First-principles data

DFT-PBEsol gives the band of the rock of CH3 bonded to N (mixed with the antisymmetric deformation of CH3 bonded to N; the highest in wavenumber of 3 such; one mode per cell) at the reacting site after the step O-H* + Mo(NtBu)2(NMe2)2 → O-Mo(NtBu)2(NMe2)* + HNMe2 on SiO$_2$(101) (α-cristobalite, 4.9 single silanols/nm²) (cell area 1.6 nm²) (remark: not checked against measurements; the product may have lower forms) an IR intensity per cell with the field normal to the surface of 0.1 km/mol.